DFT results

Co3C2Se2O10 in C2/m, Fe substituting for Co (site 1 of 2), 1 in 6
functional: r²SCAN+rVV10
net spin moment of the cell: 19 μB
largest spin moment on one atom: 3.531 μB

Sc3CuAl2 in P4/mmm, (101) surface, 9.2 Å film
functional: PBEsol
surface energy: 1.7 J/m2

Sc3NiAl5 in P-62m, (10-10) surface, 17.3 Å film
functional: HSE06
theoretical band gap: 0.0 eV

Al2AsBi in I-42d
functional: MS0
theoretical smallest direct gap: 1.302 eV

4Hb-TaSe2, Hf substituting for Ta (site 2 of 2), 1 out of 12
functional: rVV10
lattice constant a: 3.534 Å
lattice constant c: 25.35 Å
mean distance from the doped site to its 6 nearest neighbours: 2.701 Å
change in volume per atom: 1.215 %

Ta2Pd4Ag3 intermetallic in C2/m
functional: mBEEF
remark: doubtful: it includes the strain energy of another functional's geometry
energy of formation: -0.2 eV/atom

TlAsTe2 in R3m
functional: BEEF-vdW
remark: doubtful: it includes the strain energy of another functional's geometry
energy of formation: -0.1 eV/atom

Si2GeSn in P3m1
functional: r²SCAN+SOC
theoretical gap between filled and empty levels: 0.000 eV

TaCrFe2Ir12 intermetallic in Pmm2
functional: PBEsol+DMFT
remark: not the ground state
theoretical band gap: 0.0 eV

WRuCu2Al6 in Amm2
functional: optB86b-vdW
density of states within about 0.4 eV of the Fermi level: 0.467 states/eV per atom

Sc2ZrN3 in P-3m1, (10-10) surface, 11.0 Å film
functional: r²SCAN+SOC
work function: 3.9 eV

Rh3CuAl4 intermetallic in Pmmm, Ni substituting for Cu, 1 out of 4
functional: r2SCAN
density of states within about 0.4 eV of the Fermi level: 0.367 states/eV per atom

LaYSbBi in R3m
functional: LDA
density of states within about 0.4 eV of the Fermi level: 0.198 states/eV per atom

K2Cu2GeS4 in P2/c, Cs substituting for K (site 2 of 2), 1 out of 8
functional: r2SCAN
theoretical widest gap near the Fermi level: 1.707 eV
theoretical gap between filled and empty levels: 1.707 eV
measured: undoped K2Cu2GeS4 (monoclinic): band gap = 2.3 eV (single crystal)

Ca2Cu2Sn intermetallic in C2/c, (010) surface, 11.2 Å thin film
functional: r²SCAN+rVV10
surface energy: 1.0 J/m2

ScPd4ZnIn2 intermetallic in Immm
functional: r2SCAN
density of states within about 0.4 eV of the Fermi level: 0.343 states/eV per atom